DFT results

Al(CH₃)₃_ads + MoO₂Cl₂_ads → Al(CH₃)₃Cl_ads + MoO₂Cl_ads over Mo(110) by rev-vdW-DF2 (remark: this method puts whole depositions too far uphill; a pose with a barely broken bond is lower) -> ΔE of reaction with adsorbates at infinite separation 0.82 eV
O vacancy near the interface of the (001) face of monoclinic HfO₂ on amorphous SiO₂, 0.2 Å into the monoclinic HfO2 from interface 1, total charge 0, reaction: the O vacancy + H2 → 2 H on its cations by r²SCAN+rVV10 (remark: one path at one site in one model; not checked against measurements) -> energy change from the isolated neutral site and gaseous H₂ to the initial state -0.12 eV, saddle-point energy relative to the neutral site and H₂ at infinite separation 0.62 eV, EFS − E(site⁰) − E(H₂, gas) -1.02 eV